Calculations on Ag2ZnSnTe3Se in Cm (wavelength: 633, thickness: 10) with PBEsol yield a reflectance at 633 nm of 29 %, a plasmonic quality −ε1/ε2 at 633 nm of 0.00, a lightness L* of 63, a redness a* of -3, a yellowness b* of -3 and a chroma C* of 4.